Computed values

compound & symmetry & case & method & remark & result \\
\hline
YCu3S3 & P-31m & at 300 K & r²SCAN & - & κ_L 1.4 W/mK; lattice thermal conductivity without isotope scattering 1.4 W/mK; lattice thermal conductivity at a grain size of 100 nm 1.1 W/mK; lattice thermal diffusivity (D_lat) 0.64 mm²/s; volumetric heat capacity at constant volume 2.21 MJ/(m³ K); anharmonic phonon linewidth as a percentage of phonon frequency (weighted by heat capacity) 5.1 \\
Cr3Si-type Nb3Rh & - & Nb 3d5/2 core electrons & HSE & - & BE relative to E_F 201.78 eV \\
In3AsTeSe2 & Cm, monoclinic & - & r²SCAN+rVV10 and r²SCAN & signs depend on the cell's orientation & e31 component of the piezoelectric stress tensor 0.17 C/m²; e32 component of the piezoelectric stress tensor -0.01 C/m²; e33 component of the piezoelectric stress tensor 0.09 C/m²; e35 component of the piezoelectric stress tensor -0.04 C/m² \\
NbO2 & I41/a, tetragonal & - & r²SCAN & - & strongest IR peak position 566 cm⁻¹; IR intensity of the most intense mode 2062 km/mol; total infrared absorption intensity 4436 km/mol; ω_LO,max 738 cm⁻¹ \\